Calculated properties

r2SCAN predicts that a Ni-for-P substitution in molybdenum monophosphide in P$\bar{6}$m2 has a QTAIM atomic charge q(Ni) of -0.40 e, an atomic magnetic moment of nickel of 0 Bohr magnetons, an Ω$_{rel}$ of -0.2 Å³, a shortest Ni-Mo interatomic distance of 2.49 Å and a shortest Ni-P interatomic distance of 3.11 Å. r²SCAN ΔSCF on r²SCAN+rVV10 geometries predicts that an N atom (in C12H35HfN4; bonded to 2 C and Hf) of reacted Hf(NEtMe)4 (turned into C12H35HfN4 (with H3 from the slab, on O)) on TiN(111) slab capped by a complete O plane in place of the next N plane, with one O–H bond per three capping O atoms (areal coverage of 0.62 per square nanometer) (remark: not checked against measurements; an idealized termination; other products may be lower; the hole is probably overscreened in this small cell; a charge-transfer final state, so the main line may lie higher) has a core-level N 1s binding-energy shift (relative to N bonded to 2 C and Hf in gaseous Hf(NEtMe)4, after adding the adsorbate-free surface's work function) of 0.31 eV and a final-state (screening) part of the N 1s shift (relative to N bonded to 2 C and Hf in gaseous Hf(NEtMe)4, after adding the adsorbate-free surface's work function) of -1.33 eV. a mean-field microkinetic model on optB88-vdW//rev-vdW-DF2 (worse than guessing on published processes) predicts that AB-type thermal ALD of Ru on Ru(10$\bar{1}$1) (A = Ru(Et)(Cp)(CO)2, B = HCOOH) (doses: 10 Pa for 2 s then 100 Pa for 10 s, with 5 s purges) (remark: this model missed its lab check; the model has no sink for the precursor's carbon, so any that stays limits growth; no growth of Ru, with solid C favoured; that may be false, as this functional puts deposition too far uphill) has a net Ru atom uptake per ALD cycle at 100 °C of 0.00 atoms/nm², a net Ru atom uptake per ALD cycle at 200 °C of 0.00 atoms/nm² and a net Ru atom uptake per ALD cycle at 300 °C of 0.10 atoms/nm². r2SCAN gives one impact of a neutral 50 eV Ar atom on β-Si$_3$N$_4$(0001) with 6.0 F per nm² and 6.0 NH per nm² (normal incidence, aimed 0.1 Å from the highest Si atom, on a line passing 0.93 Å from an F 1.1 Å above the top and 0.10 Å from an Si 0.1 Å below the top, slab at 0 K, at the moment of greatest force on the projectile) (remark: not checked against measurements; one trajectory, not a mean) a potential energy relative to the slab at rest and the projectile at infinity of 18.96 eV. RPBE predicts that diffusion of the interstitial O along the coincidence interface of NiAl(110) with Ru(0001) (CSL-type match of 8:15 surface cells, in-plane rotation 30°, Ru strain -0.2% and -2.2%) (remark: the same calculation in r2SCAN missed its lab check; an idealized interface) has a migration energy barrier in the [001] direction of 0.59 eV, a migration energy barrier in the [1$\bar{1}$0] direction of 0.48 eV, a lowest activation energy for migration along the boundary minus that in the bulk of 0.39 eV and a migration barrier in the easiest direction minus the bulk's, plus the segregation energy of -0.24 eV. HISS gives substitutional Cl at the O site in a-InGaZnO with In:Ga:Zn = 1:4:1 (Fermi level at the conduction-band minimum, relative to ½Cl$_2$ and ½O$_2$) (remark: a learned potential made the glass; not checked against measurements; some of its traps are shallow in r2SCAN, and may ionise in a larger cell) a standard deviation of the formation energy over sites, charge state -1 of 0.20 eV. B3LYP-D4/C-PCM predicts that the first transition state in the aqueous cleavage of the Si-O bond of Si(OH)3-OH by H3PO4 (6 further explicit waters, etchant at 1 mol/L, associative path; at this point: Si-O forms) has a Si(central)–O(leaving) bond length of 1.669 Å, an absolute value of the imaginary frequency of 117 cm-1, an incipient Si–O bond length of 2.178 Å and an angle θ between the incipient bond and the bond to the leaving group (LG) of 80 °. DD-PBE0 on HSE06 geometries predicts that an Al-for-In substitution paired with a Mo-for-In substitution in c-diindium trioxide (charge +1, spin 1, on the In site with 6 O at a mean 2.18 Å and the In site with 6 O at a mean 2.19 Å, about C1 symmetry, nucleus: In with 6 O at 2.13 to 2.26 Å, 3.39 Å from the atom with the most spin) has an indium-115 quadrupole coupling constant eQV_zz/h of 134 MHz and a N↑ − N↓ in the atom's Voronoi cell of 0.009 electrons. RPBE//rev-vdW-DF2 gives RuH$_2$* → RuH* + H* on Al/Ru-terminated RuAl(110) a forward activation barrier from the adsorbed reactant of 0.15 eV. PBE0-D3(BJ)/SMD//B3LYP-D4 gives the aqueous-phase reaction Sn(OH)$_3$-OSn(OH)$_3$ + H2C2O4 breaking the Sn-O bond (cluster model of SnO$_2$) (3 additional explicit H₂O, etchant at 1 mol L⁻¹, path starting with binding of the new group at the metal center) (remark: this method missed its lab check; no saddle was found, so a constrained structure stands in for it; includes the metal's uptake of water; the metal may hold too few waters; forms with a further bridge, which can be much lower, were left out) a G$_{rel}$ of the 3rd TS (Sn-O bond-breaking step, T = 25 °C, zero at isolated reactants) of -84.5 kJ mol⁻¹. r2SCAN gives an O atom (bonded to 1 In and 3 Zn; 2.61 Å from the defect) at interstitial H (charge +1; as a hydroxyl; nearest metals Zn at 2.4 Å, Zn at 2.5 Å, In at 2.7 Å, In at 2.7 Å and Zn at 3.0 Å) in amorphous In-Zn oxide (In:Zn = 1:2) (remark: such values missed their lab check; a learned potential made the glass) a ¹⁷O quadrupolar coupling constant C_Q of 3.31 MHz and an asymmetry parameter η of the electric field gradient tensor of 0.73. DD-RSH-CAM gives Sc on Ge's site in rutile GeO2 in P42/mnm a closest scandium–oxygen distance, charge state +1 of 1.94 Å, a displacement of Sc from the lattice site in charge state +1 of 0.26 Å, a closest scandium–oxygen distance, charge state 0 of 1.95 Å, a displacement of Sc from the lattice site in charge state 0 of 0.14 Å, a closest scandium–oxygen distance, charge state -1 of 2.03 Å and a displacement of Sc from the lattice site in charge state -1 of 0.00 Å.